Formula	Symmetry	System	Method	γ_surf [J m-2]
ScAgGe	P-62m	(10-10) surface, 7.9 Å film	r2SCAN meta-GGA	1.40
orthorhombic AlTa₃	Cmcm	(010) surface plane, 4.7 Å thick film	r2SCAN meta-GGA	2.46
Ni3Sn2Sb	Cmcm	(110) surface, 5.9 Å film	r2SCAN+rVV10	1.50
Ti2In2N	R-3m	(11-20) surface, 6.2 Å film	SevenNet-0 (machine-learned potential)	1.08